Simulation summary

We ran r²SCAN with a full core hole on an O atom (neighbours Zn at 1.95 Å (which has 4 O), Zn at 1.99 Å (5 O), Zn at 2.07 Å (4 O), In at 2.08 Å (5 O)) in InGaZnO4 in the amorphous state (defect-free, melt-quenched sample 5, broadened by 1 eV, energy scale aligned to the experimental peak of ZnO) (remark: not checked against measurements; a learned potential made the glass) and found that its O K-edge XAS peak cross-section (1st of 3 peaks) is 1.02 Mb, its O K-edge absorption cross section at the 2nd of 3 peaks is 0.90 Mb and its O K-edge XANES peak cross-section (peak 3 of 3) is 0.53 Mb. We ran r²SCAN with a full core hole on an O atom (of a hydroxyl; neighbours Zn at 1.96 Å (which has 4 O), Zn at 2.01 Å (4 O), In at 2.36 Å (5 O); H at 0.980 Å; 0.98 Å from the defect) at interstitial H (charge +1; as a hydroxyl; nearest metals Zn at 2.3 Å, Zn at 2.4 Å, Zn at 2.5 Å, Zn at 2.6 Å and In at 2.7 Å) in amorphous phase of In-Ga-Zn-O with 1:1:4 cation stoichiometry (1 eV smearing, energy calibration from the experimental ZnO peak position) (remark: not checked against measurements; a learned potential made the glass) and found that its O K-edge XAS peak cross-section (1st of 2 peaks) is 1.36 Mb and its O K-edge absorption cross section at the 2nd of 2 peaks is 0.44 Mb. We ran r²SCAN with half a core hole on an O atom (neighbours Zn at 1.95 Å (which has 5 O), Zn at 2.02 Å (4 O), In at 2.16 Å (4 O), In at 2.17 Å (5 O)) in amorphous In-Zn oxide (In:Zn = 1:1) (defect-free, quenched sample 2, 1 eV broadening, energy scale calibrated to ZnO's measured peak) (remark: not checked against measurements; a learned potential made the glass) and found that its O K-edge XAS peak cross-section (1st of 3 peaks) is 0.80 Mb, its O K-edge absorption cross section at the 2nd of 3 peaks is 1.23 Mb and its O K-edge XANES peak cross-section (peak 3 of 3) is 0.50 Mb. When an O atom (of a hydroxyl; neighbours In at 2.17 Å (which has 5 O), Zn at 2.26 Å (6 O), In at 2.27 Å (5 O); H at 0.971 Å; 0.97 Å from the defect) at interstitial H (charge +1; as a hydroxyl; nearest metals In at 2.5 Å, In at 2.6 Å, Zn at 2.7 Å, In at 2.8 Å and Zn at 2.8 Å) in amorphous phase of In-Ga-Zn-O with 1:1:2 cation stoichiometry (1 eV smearing, energy calibration from the experimental ZnO peak position) is calculated with r²SCAN with a full core hole (remark: not checked against measurements; a learned potential made the glass), the O K-edge XAS peak cross-section (1st of 2 peaks) is 1.16 Mb and the O K-edge absorption cross section at the 2nd of 2 peaks is 1.07 Mb. We ran r²SCAN with half a core hole on an O atom (neighbours Ga at 1.84 Å (which has 4 O), Zn at 2.00 Å (4 O), Zn at 2.03 Å (4 O), Zn at 2.04 Å (5 O)) in amorphous phase of In-Ga-Zn-O with 1:3:6 cation stoichiometry (defect-free, melt-quenched sample 1, broadened by 1 eV, energy scale aligned to the experimental peak of ZnO) (remark: not checked against measurements; a learned potential made the glass) and found that its O K-edge XAS peak cross-section (1st of 2 peaks) is 1.45 Mb and its O K-edge absorption cross section at the 2nd of 2 peaks is 1.20 Mb. We ran r²SCAN with half a core hole on an O atom (neighbours Zn at 1.92 Å (which has 4 O), In at 2.12 Å (5 O), In at 2.14 Å (6 O), In at 2.56 Å (6 O)) in amorphous In-Ga-Zn oxide (In:Ga:Zn = 2:1:1) (defect-free, quenched sample 2, 1 eV broadening, energy scale calibrated to ZnO's measured peak) (remark: not checked against measurements; a learned potential made the glass) and found that its O K-edge XAS peak cross-section (1st of 3 peaks) is 0.86 Mb, its O K-edge absorption cross section at the 2nd of 3 peaks is 0.89 Mb and its O K-edge XANES peak cross-section (peak 3 of 3) is 0.90 Mb. We ran r²SCAN with a full core hole on an O atom (neighbours Ga at 1.87 Å (which has 4 O), Ga at 1.98 Å (5 O), Zn at 2.05 Å (5 O)) in amorphous phase of In-Ga-Zn-O with 2:1:2 cation stoichiometry (defect-free, melt-quenched sample 2, broadened by 1 eV, energy scale aligned to the experimental peak of ZnO) (remark: not checked against measurements; a learned potential made the glass) and found that its O K-edge XAS peak cross-section (1st of 3 peaks) is 1.51 Mb, its O K-edge absorption cross section at the 2nd of 3 peaks is 0.67 Mb and its O K-edge XANES peak cross-section (peak 3 of 3) is 0.51 Mb. When an O atom (neighbours Ga at 1.84 Å (which has 4 O), Ga at 1.86 Å (4 O), Ga at 1.94 Å (5 O)) in amorphous phase of In-Ga-Zn-O with 4:2:3 cation stoichiometry (defect-free, melt-quenched sample 4, broadened by 1 eV, energy scale aligned to the experimental peak of ZnO) is calculated with LAK with a full core hole on r²SCAN geometries (remark: not checked against measurements; a learned potential made the glass), the O K-edge XAS peak cross-section (1st of 2 peaks) is 1.25 Mb and the O K-edge absorption cross section at the 2nd of 2 peaks is 0.64 Mb. We ran r²SCAN with a full core hole on an O atom (of a hydroxyl; neighbours Ga at 1.84 Å (which has 4 O), Ga at 1.87 Å (5 O); H at 1.006 Å; 1.01 Å from the defect) at interstitial H (charge +1; as a hydroxyl; nearest metals Ga at 2.3 Å, Ga at 2.4 Å, Ga at 2.4 Å, Ga at 2.8 Å and Ga at 3.0 Å) in Ga2O3 in the amorphous state (1 eV smearing, energy calibration from the experimental ZnO peak position) (remark: not checked against measurements; a learned potential made the glass) and found that its O K-edge XAS peak cross-section (1st of 2 peaks) is 1.11 Mb and its O K-edge absorption cross section at the 2nd of 2 peaks is 1.30 Mb. When the mean spectrum of 32 random O atoms in amorphous phase of In-Ga-Zn-O with 5:1:6 cation stoichiometry (pristine structure, 1 eV smearing, energy scale set by matching the ZnO peak to experiment) is calculated with r²SCAN with a full core hole (remark: not checked against measurements; a learned potential made the glass), the O K-edge XANES peak cross-section (only peak) is 0.91 Mb. When an O atom (neighbours Ga at 1.85 Å (which has 4 O), Ga at 1.93 Å (4 O), Ga at 2.05 Å (5 O)) in amorphous In-Ga-Zn oxide (In:Ga:Zn = 1:3:2) (defect-free, quenched sample 2, 1 eV broadening, energy scale calibrated to ZnO's measured peak) is calculated with r²SCAN with a full core hole (remark: not checked against measurements; a learned potential made the glass), the O K-edge XAS peak cross-section (1st of 3 peaks) is 1.40 Mb, the O K-edge absorption cross section at the 2nd of 3 peaks is 1.04 Mb and the O K-edge XANES peak cross-section (peak 3 of 3) is 0.43 Mb. When an O atom (of a hydroxyl; neighbours Ga at 2.00 Å (which has 6 O), In at 2.18 Å (6 O), In at 2.51 Å (6 O); H at 0.993 Å; 0.99 Å from the defect) at interstitial H (charge +1; as a hydroxyl; nearest metals Ga at 2.4 Å, In at 2.6 Å, In at 2.6 Å, In at 2.9 Å and Ga at 3.2 Å) in amorphous phase of In-Ga-Zn-O with 4:1:1 cation stoichiometry (1 eV smearing, energy calibration from the experimental ZnO peak position) is calculated with r²SCAN with half a core hole (remark: not checked against measurements; a learned potential made the glass), the O K-edge XAS peak cross-section (1st of 2 peaks) is 0.86 Mb and the O K-edge absorption cross section at the 2nd of 2 peaks is 1.46 Mb. When an O atom (neighbours Zn at 1.92 Å (which has 4 O), In at 2.04 Å (6 O), In at 2.06 Å (6 O)) in amorphous phase of In-Ga-Zn-O with 5:1:3 cation stoichiometry (defect-free, melt-quenched sample 4, broadened by 1 eV, energy scale aligned to the experimental peak of ZnO) is calculated with r²SCAN with a full core hole (remark: not checked against measurements; a learned potential made the glass), the O K-edge XAS peak cross-section (1st of 2 peaks) is 0.84 Mb and the O K-edge absorption cross section at the 2nd of 2 peaks is 0.76 Mb. When an O atom (neighbours Ga at 1.91 Å (which has 5 O), Ga at 1.93 Å (5 O), In at 2.13 Å (5 O); 3.03 Å from the defect) at an O vacancy (charge 0; the missing O was bonded to 1 In and 2 Ga; nearest metals Ga at 2.0 Å, In at 2.0 Å, Ga at 2.7 Å, Ga at 3.2 Å and In at 3.5 Å) in In-Ga-O in the amorphous phase (In:Ga at. ratio 3:1) (1 eV smearing, energy calibration from the experimental ZnO peak position) is calculated with r²SCAN with half a core hole (remark: not checked against measurements; a learned potential made the glass), the O K-edge XAS peak cross-section (1st of 3 peaks) is 1.19 Mb, the O K-edge absorption cross section at the 2nd of 3 peaks is 0.86 Mb and the O K-edge XANES peak cross-section (peak 3 of 3) is 0.55 Mb. We ran r²SCAN with half a core hole on an O atom (neighbours Ga at 1.80 Å (which has 4 O), In at 2.06 Å (4 O), Zn at 2.06 Å (5 O); 3.22 Å from the defect) at an O vacancy (charge 0; the missing O was bonded to 3 In and 1 Ga; nearest metals Ga at 1.6 Å, In at 1.8 Å, In at 2.4 Å, In at 2.7 Å and In at 3.4 Å) in amorphous phase of In-Ga-Zn-O with 3:1:1 cation stoichiometry (1 eV smearing, energy calibration from the experimental ZnO peak position) (remark: not checked against measurements; a learned potential made the glass) and found that its O K-edge XAS peak cross-section (1st of 3 peaks) is 1.04 Mb, its O K-edge absorption cross section at the 2nd of 3 peaks is 0.74 Mb and its O K-edge XANES peak cross-section (peak 3 of 3) is 0.70 Mb. When the mean spectrum of 8 random O atoms in amorphous In-Ga-Zn oxide (In:Ga:Zn = 10:1:1) (defect-free, quenched sample 3, 1 eV broadening, energy scale calibrated to ZnO's measured peak) is calculated with r²SCAN with half a core hole (remark: not checked against measurements; a learned potential made the glass), the O K-edge XAS peak cross-section (1st of 3 peaks) is 0.81 Mb, the O K-edge absorption cross section at the 2nd of 3 peaks is 0.95 Mb and the O K-edge XANES peak cross-section (peak 3 of 3) is 0.85 Mb. When an O atom (neighbours Ga at 1.83 Å (which has 4 O), Ga at 1.87 Å (4 O), In at 2.32 Å (6 O)) in amorphous phase of In-Ga-Zn-O with 2:2:1 cation stoichiometry (defect-free, melt-quenched sample 1, broadened by 1 eV, energy scale aligned to the experimental peak of ZnO) is calculated with LAK with a full core hole on r²SCAN geometries (remark: not checked against measurements; a learned potential made the glass), the O K-edge XAS peak cross-section (1st of 2 peaks) is 0.90 Mb and the O K-edge absorption cross section at the 2nd of 2 peaks is 0.98 Mb. When an O atom (neighbours Zn at 1.99 Å (which has 4 O), Zn at 2.04 Å (5 O), Zn at 2.05 Å (5 O), In at 2.14 Å (5 O); 3.56 Å from the defect) at an O vacancy (charge 0; the missing O was bonded to 2 In and 2 Zn; nearest metals In at 1.7 Å, Zn at 2.3 Å, In at 2.5 Å, Zn at 2.6 Å and Zn at 3.1 Å) in In-Zn-O in the amorphous phase (In:Zn at. ratio 1:3) (1 eV smearing, energy calibration from the experimental ZnO peak position) is calculated with LAK with a full core hole on r²SCAN geometries (remark: not checked against measurements; a learned potential made the glass; it may ionize in a larger cell; includes a lasting rearrangement of the glass), the O K-edge XAS peak cross-section (1st of 2 peaks) is 1.02 Mb and the O K-edge absorption cross section at the 2nd of 2 peaks is 0.49 Mb.